Computed values

crystal	space group	theory	remark	result
Be2Zn2STe3	Pmm2	mBJ	-	electron band mass 0.42 m_0
Rb5InC2O6F2	Pm	GGA-PBEsol	-	minimum optical phonon frequency ω_min at the Γ point (imaginary modes negative) -85.20 cm-1; average high-frequency dielectric constant 2.746; long-wavelength index of refraction (isotropic average) 1.657
Be2Mg2Se3Te	R3m	mTASK	-	calculated minimum vertical band gap 3.268 eV
K2BiOF5	I4mm	LDA	doubtful: it includes the strain energy of another functional's geometry	ΔHf -2.3 eV per atom